crystal	case	theory	remark	result
α-cristobalite SiO2(101) surface with 4.9 single silanol groups per nm²	band of the rock of CH3 bonded to N (mixed with the antisymmetric N-C stretch of CH3 bonded to N; bend of OH bonded to Si; the 2nd highest in wavenumber of 3 such; 10 modes per cell) at the reacting site after the step O-SiMe3* + Sn(NMe2)4 → O-Sn(NMe2)3* + SiMe3(NMe2) (earlier: SiMe3(NMe2) binds at O-H and loses NMe2 as HNMe2), 1.6 nm² surface cell	DFT (PBEsol)	not checked against measurements; the product may have lower forms; rough, from few k-points	in-plane infrared intensity I_x + I_y per cell 97 km/mol
OH-modified Si(111) with one Si–OH bond at every surface Si atom	band of the antisymmetric Si-O stretch of O bonded to two Si (one mode per cell) at the reacting site after the step O-H* + SiMe3(NMe2) → O-SiMe3* + HNMe2, 1.2 nm² surface cell	rev-vdW-DF2	not checked against measurements; an idealized termination; the product may have lower forms	infrared intensity per cell for polarization perpendicular to the surface 290 km/mol
β-Si3N4(0001) surface terminated with 6.0 NH2 and 6.0 NH per nm²	band of the Si-N stretch of NH bonded to Ru and Si (one mode per cell) at the reacting site after the step N-H* + Ru(EtCp)(dmpd) → N-Ru(EtCp)* + Hdmpd (dmpd = 2,4-dimethylpentadienyl), 1.5 nm² surface cell	DFT (PBEsol)	not checked against measurements; the product may have lower forms	infrared intensity per cell for polarization perpendicular to the surface 34 km/mol